Computed values

Crystal & Symmetry & Functional & Remark & Mixing energy relative to PtCd$_2$ and PtGa$_2$ in the Fm$\bar{3}$m structure [meV/atom] \\
\hline
PtCdGa & F$\bar{4}$3m & GGA-PBEsol & doubtful & 60.81 \\